First-principles data

Ge5PtW2 (P4/mmm) was studied in DFT (PBEsol), where its density equals 12.22 g/cm³, its mean distance to the nearest neighbour equals 2.736 Å, its lattice constant a equals 4.097 Å, its lattice constant c equals 7.496 Å and its mean distance from the Ge site to its 12 nearest neighbours equals 2.829 Å.
N8Si3Zr3 (Imm2) was studied in DFT (PBE), where its electron effective mass equals 0.52 electron masses.
Cd6S2SeTe3 (P31m) was studied in r2SCAN+SOC, where its volume equals 31 Å³ per atom.
cubic perovskite GeO3Pb (-1% uniaxial strain along [001]) was studied in DFT (PBEsol), where its energy relative to the unstrained cell equals 0.727 meV/atom and its uniaxial stress, positive in tension equals -2.120 GPa.